Calculated properties

Within PBEsol ΔSCF on r2SCAN+rVV10 geometries, a surface O atom (bonded to Si, and to W of the adsorbate; 0.1 Å above the adsorbate-free surface's top heavy atom) beside the adsorbed product of the step O-WF5* + H2O → O-WF4(OH)* + HF (earlier: WF6 binds at O-H and loses F as HF) on hydroxylated α-cristobalite SiO2(101) (single silanols, 4.9 OH/nm²) (surface concentration Γ = 0.61 nm⁻²) (remark: its lab check passed, but had no case like this; the product may have lower forms) is found to have a core-level O 1s binding energy (from the vacuum level of the adsorbate-free surface, calibrated to one measured line) of 537.90 eV and a core-level O 1s binding-energy shift (relative to the substrate's own line) of -0.04 eV.